Computed values

1. MgZn5O6 (P31m), Al substituting for Zn (site 2 of 2), 1 in 15: mBJ calculated largest Eg near the Fermi energy 2.701 eV, calculated gap between the highest occupied and lowest unoccupied levels 0.000 eV